First-principles data

Crystal; Symmetry; System; Functional; Remark; Energy of formation [eV/atom]; measured
AgAu₄Sn; C2/m; -; r²SCAN; -; -0.04; -
ZrSn4S10; C2/m; -; PET-OMAD-S+D3(BJ) (machine-learned potential); -; -0.79; -
In₅PAs₂Sb₂; I-4m2; -; DFT-LDA; doubtful: it includes the strain energy of another functional's geometry; -0.14; -
Cs₂CaZn₂Se₃S; Cm; -; vdW-DF-C09; -; -1.40; -
ZrVMoGe₂; Pmc2₁; -; DFT-LDA; -; -0.43; -
ZrNiSi₂; Cmcm; -; DFT-LDA; doubtful: it includes the strain energy of another functional's geometry; -0.84; -
Ag₃VTe₄; P-43m; -; HSE; -; -0.26; -
Ba₄SrAu; P2₁/m; -; HSE; doubtful: it includes the strain energy of another functional's geometry; -0.20; -
zinc silicate; P-3m1; -; GGA-PBEsol; -; -1.99; Zn2SiO4 (R-3): formation enthalpy -2.4233 eV/atom (298 K)
Y5PtSe4; I4/mmm; -; r2SCAN+D3(BJ); doubtful: it includes the strain energy of another functional's geometry; -1.92; -
WReS₄; Cm; isolated sheet, 1L; DFT-LDA; doubtful: it includes the strain energy of another functional's geometry; -0.71; -
YCuHf₂N₄; Cmcm; -; GGA-PBEsol; -; -1.45; -
LaNi3PtGa6; Amm2; -; SevenNet-0 (machine-learned potential); -; -0.58; -
silver niobate; P2₁/c; -; SevenNet-0 (machine-learned potential); -; -1.80; -
Cu₃SbTe₄; I-42m; -; GGA-PBEsol; -; -0.02; -
SrPtZn; P6₃/mmc; -; AM05; -; -0.58; -